When PtAl4Ge5 [Pmma] is calculated with r2SCAN meta-GGA, the density is 5.33 g/cm³, the energy above competing phases is 19 meV/atom, the cohesive energy is 4.23 eV/atom and the states at Fermi level is 0.22 per eV per atom.
When NaMn2P2 [P-3m1, no. 164] is calculated with r2SCAN meta-GGA, the density is 3.36 g/cm³, the energy above competing phases is 59 meV/atom, the cohesive energy is 3.45 eV/atom and the states at Fermi level is 0.31 per eV per atom.
We ran r2SCAN+rVV10 on AgGaSn2Bi4 [Cm, no. 8] and found that its density is 8.40 g/cm³, its energy above competing phases is 28 meV/atom, its cohesive energy is 2.89 eV/atom and its states at Fermi level is 0.14 per eV per atom.
We ran r2SCAN meta-GGA on TiTaMn6 [P4/mmm, no. 123] (NM calculation) and found that its density is 9.67 g/cm³, its cohesive energy is 3.67 eV/atom and its states at Fermi level is 1.376 per eV per atom.
We ran r2SCAN+rVV10 on Bi2S5 [P21, no. 4] and found that its density is 5.68 g/cm³, its energy above competing phases is 167 meV/atom and its cohesive energy is 3.08 eV/atom.
We ran r2SCAN meta-GGA on LiMn2Ge [Fm-3m, no. 225] and found that its density is 5.63 g/cm³, its energy above competing phases is 90 meV/atom, its cohesive energy is 3.15 eV/atom and its states at Fermi level is 0.32 per eV per atom.
When Ti4Mn2InAl [P-4m2, no. 115] is calculated with r2SCAN meta-GGA, the density is 5.56 g/cm³, the energy above competing phases is 4 meV/atom, the cohesive energy is 4.21 eV/atom and the states at Fermi level is 0.08 per eV per atom.
When BeGa2Te2 [R-3m] is calculated with r2SCAN+rVV10, the density is 5.21 g/cm³, the energy above competing phases is 162 meV/atom, the cohesive energy is 3.18 eV/atom and the states at Fermi level is 0.37 per eV per atom.
When Mg3O2 [P4/nmm] is calculated with r2SCAN meta-GGA, the density is 2.96 g/cm³, the energy above competing phases is 27 meV/atom, the cohesive energy is 4.51 eV/atom and the states at Fermi level is 0.08 per eV per atom.
We ran r2SCAN+U+rVV10 on KFe(HAsO4)(H2AsO4)2·H2O [Pc] and found that its density is 3.22 g/cm³ and its energy above competing phases is -8 meV/atom.
We ran r2SCAN meta-GGA on La2SiO4 [R-3m, no. 166] and found that its density is 5.62 g/cm³, its energy above competing phases is 343 meV/atom and its cohesive energy is 6.46 eV/atom.
When Ta3AgSi [Cm, no. 8] is calculated with r2SCAN meta-GGA, the density is 13.36 g/cm³, the energy above competing phases is 105 meV/atom, the cohesive energy is 6.56 eV/atom and the states at Fermi level is 0.52 per eV per atom.